When a nanosheet of SnGeCr2Te6 is calculated with HSE06 hybrid DFT (remark: doubtful: it includes the strain energy of another functional's geometry), the energy of mixing from GeCrTe3 and SnCrTe3 as such sheets is 9.156 meV/atom.